1. polar orthorhombic (Pca21) HfO2 with N on 1.56% of the anion sites and F on 1.56% of the anion sites, at zero stress, Hf₃₂O₆₂NF supercell without domain walls, tensor axes: 1 long axis, 3 along P (P = 0 in fluorite): LDA (remark: not checked against measurements) piezoelectric coefficient e33 -1.34 C m⁻², piezoelectric coefficient e31 -1.23 C m⁻², piezoelectric coefficient e32 -1.32 C m⁻², piezoelectric coefficient e15 -0.17 C m⁻², piezoelectric coefficient e24 0.68 C m⁻²
2. wz-Zn₀.₆₇Mg₀.₃₃O with a cation-site Be concentration of 16.7%, zero stress, single Zn₂₄Mg₁₆Be₈O₄₈ SQS, monodomain state: r2SCAN (remark: not checked against measurements) piezoelectric coefficient e33 1.37 C m⁻², piezoelectric coefficient e31 -0.61 C m⁻², piezoelectric coefficient e15 -0.42 C m⁻², thin-film piezoelectric stress constant e31,f (clamped) -1.31 C m⁻²
3. polar o-Hf₀.₅Zr₀.₅O₂ with 6.25% of the cations replaced by Ce, film orientation (001), biaxial strain -3%, alloy model: one Hf₁₅Zr₁₅Ce₂O₆₄ SQS, domain state: single, tensor axes: 1 = long axis, 3 = P direction from the fluorite reference: LDA (remark: not checked against measurements; functionals disagree widely) piezoelectric coefficient e33 -0.84 C m⁻²
4. charge-compensated La/Al co-doped polar orthorhombic HfO₂ (Pca2_1) with La on 3.12% and Al on 3.12% of cation sites and vacancies on 1.56% of O sites, zero external stress, one Hf₃₀LaAlO₆₃ SQS supercell, one domain, index 1 for the long axis and 3 for the polar axis, pointing along P relative to fluorite: LDA (remark: not checked against measurements) piezoelectric coefficient e33 -1.75 C m⁻², piezoelectric coefficient e31 -1.22 C m⁻², piezoelectric coefficient e32 -1.53 C m⁻², piezoelectric coefficient e15 -0.17 C m⁻², piezoelectric coefficient e24 0.52 C m⁻²